First-principles data

[ωB97M-V//ωB97X-D3(BJ)] gaseous GeOF2, name: difluorooxogermanium (remark: not checked against measurements): adiabatic ionization energy = 11.38 eV, vertical electron affinity = 1.09 eV, adiabatic electron affinity = 2.53 eV, anion vertical detachment energy = 3.75 eV
[ωB97M-V//ωB97X-D3(BJ)] gaseous GaMe2(NCMe), name: (acetonitrile)dimethylgallium (remark: not checked against measurements): adiabatic ionization energy = 4.62 eV